Mg4Al7Ge (C2), middle pair
functional: HISS
density of states within about 0.4 eV of the Fermi energy: 0.365 states/eV per atom

zirconium trialuminide (C2/m, monoclinic), scandium dopant on a zirconium site (Sc(Zr)), 1 in every 8 substituted
functional: rev-vdW-DF2
density of states within about 0.4 eV of the Fermi energy: 0.262 states/eV per atom

Hf7NbRh2Zn2 (Cm, monoclinic), near configuration
functional: HSE06
density of states within about 0.4 eV of the Fermi energy: 0.483 states/eV per atom

AISe (R-3m, rhombohedral)
functional: PBEsol
density of states within about 0.4 eV of the Fermi energy: 0.362 states/eV per atom

YPdAs2 (C2/m, monoclinic)
functional: r2SCAN
density of states within about 0.4 eV of the Fermi energy: 0.605 states/eV per atom

MnAl5 (P6_322, hexagonal)
functional: r2SCAN
density of states within about 0.4 eV of the Fermi energy: 0.387 states/eV per atom

Y6Te3Se2 (C2/m, monoclinic)
functional: HSE06
density of states within about 0.4 eV of the Fermi energy: 0.479 states/eV per atom

MgScPdNi (F-43m)
functional: GAM
density of states within about 0.4 eV of the Fermi energy: 0.680 states/eV per atom

HfWSi (Pnma), Ti substituting for Hf, 1 in 8
functional: r2SCAN
density of states within about 0.4 eV of the Fermi energy: 0.378 states/eV per atom

InSn3Se4 (P4/mmm, tetragonal), neutral selenium-site vacancy (V(Se)) (next to 4 In and 2 Sn), 32-site supercell
functional: r2SCAN+SOC
density of states within about 0.4 eV of the Fermi energy: 0.203 states/eV per atom

Fe2MnSnN (P4/mmm, tetragonal)
functional: HSE06
density of states within about 0.4 eV of the Fermi energy: 0.211 states/eV per atom
spin polarisation in the vicinity of the Fermi level: -23.46 %
highest spin magnetic moment among all atomic sites: 3.479 μ_B

V2Pt3Se5Te5 (P1, triclinic), neutral platinum-site vacancy (v(Pt)) (site 1 of 3), 30-site supercell
functional: r2SCAN+rVV10
density of states within about 0.4 eV of the Fermi energy: 0.344 states/eV per atom
spin polarisation in the vicinity of the Fermi level: 30.86 %
net spin magnetic moment per cell: 3.245 μ_B
highest spin magnetic moment among all atomic sites: 1.353 μ_B

Pd7SnSb2 (Fmmm, orthorhombic), germanium dopant on an antimony site (Ge(Sb)), 1 in every 6 substituted
functional: PBEsol
density of states within about 0.4 eV of the Fermi energy: 0.326 states/eV per atom

MoNi2Al (P4/mmm, tetragonal), titanium dopant on a molybdenum site (Ti(Mo)), 1 in every 8 substituted
functional: r2SCAN
density of states within about 0.4 eV of the Fermi energy: 0.750 states/eV per atom

Co2AlSi2 (P-3m1, trigonal)
functional: LDA
density of states within about 0.4 eV of the Fermi energy: 0.327 states/eV per atom

ordered Ta0.25Nb0.75W (Pmmm, orthorhombic), molybdenum dopant on a tungsten site (Mo(W)) (next to 8 Nb), Mo doping level: 12.5%
functional: rMS-RPBEl
density of states within about 0.4 eV of the Fermi energy: 0.697 states/eV per atom